Computed values

According to HISS, a carbon dangling bond back-bonded to three silicon atoms near the interface of SiO2 on the polar basal faces of 4H-SiC (model #3) (1.0 Å from the SiO2/4H-SiC(000-1) C-face interface (interface 2), on the 4H-SiC side) (remark: one site in one model; the same calculation in HSE06 failed its lab check) has a 0/-1 CTL referenced to the 4H-SiC VBM of 2.32 eV.